Within GGA-PBEsol, Al₃P₂Sb (#119) (+1.6% biaxial strain in the (001) plane, other dimensions held) is found to have an avg. NN distance rNN of 2.463 Å, a distance from antimony to the closest atom in its first coordination shell of 2.630 Å and a largest Sb–ligand distance in the first coordination shell of 2.630 Å.
BaGaSiH (#8) was studied in GGA-PBEsol (remark: doubtful), where its avg. NN distance rNN equals 2.123 Å and its average distance from Ga to the nearest atom equals 1.740 Å.
Within GGA-PBEsol, K2PdC2 (P-3m1) (+1.5% uniaxial strain along [0001], other dimensions held) is found to have an avg. NN distance rNN of 2.109 Å, a distance from palladium to the closest atom in its first coordination shell of 2.013 Å and a largest Pd–ligand distance in the first coordination shell of 2.013 Å.
Within GGA-PBEsol, SrZn₂Ge₂ (strontium zinc germanide) (#139) (on the lattice of SrNi2Ge2) is found to have an avg. NN distance rNN of 2.581 Å and an average nearest-neighbor distance at the 4-coordinate Zn site of 2.459 Å.
Within GGA-PBEsol, SrGaGeH (#156) (on the lattice of BaGaGeH) is found to have an avg. NN distance rNN of 2.154 Å and an average nearest-neighbor distance at the 3-coordinate Sr site of 2.536 Å.
LaGa2 (P6/mmm) (on the lattice of YGa2) was studied in GGA-PBEsol, where its avg. NN distance rNN equals 2.647 Å and its average nearest-neighbor distance at the 12-coordinate La site equals 3.138 Å.
the Ti-Pd-Sn compound TiPd₂Sn (#225) (on the lattice of TiNi2Sn) was studied in r²SCAN, where its avg. NN distance rNN equals 2.629 Å and its average nearest-neighbor distance at the 8-coordinate Pd site equals 2.629 Å.
AlB2-type HfB₂ (+3% shear strain between [1-100] and [11-20]) was studied in GGA-PBEsol, where its avg. NN distance rNN equals 2.014 Å, its distance from hafnium to the closest atom in its first coordination shell equals 2.479 Å and its largest Hf–ligand distance in the first coordination shell equals 2.512 Å.